DFT results

AlAg5, (11-20)-oriented film, about 9 Å thick ({110} on the underlying cubic axes), with Au for the outermost Ag; MS-B86bl; calculated band gap 0.00 eV